Formula; Space group; Case; Theory; Remark; Result
CaRu2SiGe; I4mm; -; r2SCAN; -; E_form -0.68 eV atom⁻¹
KGaS2 (potassium thiogallate); C2; -; PET-OMat-S (machine-learned potential); -; cell volume per atom 32.0 Å³/atom
Ba2H2O2BrCl; P3m1; m/n superlattice, m = 1, n = 1; r2SCAN; -; cell volume per atom 22.8 Å³/atom
ordered CaGa2Sn0.5Ge0.5; Cmmm; -; PBEsol; -; cell volume per atom 20.5 Å³/atom
ScSeF; P4/nmm; -; HSE06; -; "mass density 5.236 g/cm³; mean nearest-neighbour distance 2.476 Å; lattice parameter a 3.636 Å; unit-cell edge length c 6.859 Å; mean bond length at the Se site for 13-fold coordination 3.005 Å"
Mn2CoAl; F-43m; -; HSE06; -; calculated bandgap 0.00 eV
Cu3Sn; P63/mmc; -; LDA; -; "spectral reflectance at 589 nm 68.29 %; RI at 589 nm 2.514; extinction coefficient at 589 nm 4.400; RI at 193 nm 1.161; extinction coefficient at 193 nm 2.125"
W4Ir2PtAg; Pmm2; -; rSCAN; -; DOS near E_F (about ±0.4 eV) 0.515 states/eV per atom
LuGe (lutetium monogermanide); Cmcm; -; N12; -; E_form -0.88 eV atom⁻¹
TiFe2Ga; P4/mmm; -; r2SCAN; doubtful: it relaxed to a cell whose proportions differ from the given one's by over 8%; "C13 62.05 GPa; C33 259.1 GPa; C44 78.79 GPa; highest Γ-point phonon frequency of the simulation cell 319.9 cm^-1; maximum local spin moment 2.215 Bohr magnetons; isotropic Poisson ratio (VRH) 0.241"
LiCu4In; F-43m; -; r2SCAN; -; E_form -0.11 eV atom⁻¹
K2Na2PoTe; P4/nmm; m/n superlattice, m = 2, n = 2; PBEsol; -; "hole conductivity effective mass (directional harmonic mean) 0.606 mₑ; polycrystalline shear modulus in the Voigt-Reuss-Hill approximation 9.27 GPa; Young's modulus (Voigt–Reuss–Hill average) 23.54 GPa; C11 31.80 GPa; C12 6.05 GPa; C13 12.49 GPa"